{"formula": "PtSnSe", "sg": "P213", "xc": "r²SCAN", "single-crystal elastic constant C11 [GPa]": 215, "single-crystal elastic constant C12 [GPa]": 67.0, "single-crystal elastic constant C44 [GPa]": 53.9}
{"formula": "CrIrSbO6", "sg": "P42nm", "xc": "r2SCAN+U", "on-site magnetic moment m_Cr [Bohr magnetons]": 2.38, "on-site magnetic moment m_Ir [Bohr magnetons]": -0.42}
{"formula": "thallium yttrium sulfide (TlYS2)", "sg": "R-3m", "xc": "r2SCAN+rVV10", "band gap pressure coefficient [meV/GPa]": -14.3, "calculated bandgap volume deformation potential α_V [eV]": 0.75, "hydrostatic bulk modulus [GPa]": 52.5}
{"formula": "Ca5Y7Al16Cr2Si2O48", "sg": "P1", "xc": "r2SCAN+U", "saturation magnetization [T]": 0.040}
{"formula": "Ag5Au7 intermetallic", "sg": "C2/m", "xc": "r²SCAN", "C_abs/V of a small sphere in water (400–700 nm) [μm²/μm³]": 38, "C_abs/V of a small sphere in water (700–1350 nm) [μm²/μm³]": 0.86}
{"formula": "C11H9NO2Se", "sg": "P-1", "xc": "r2SCAN+rVV10", "hole effective mass at 3° from the a axis [m₀]": 1.8, "hole effective mass at 3 degrees from the direction perpendicular to the ab plane [m₀]": 24, "effective mass of holes at 9° to the ac-plane normal [m₀]": 30}
{"formula": "Ba4Ge3S9Cl2", "sg": "P63", "xc": "r2SCAN+rVV10", "electron effective mass in the ab plane [m₀]": 1.7, "electron effective mass along the c axis [m₀]": 0.46}
{"formula": "Y5Rh3 intermetallic", "sg": "P-1", "xc": "r²SCAN", "E_form [eV per atom]": -0.72}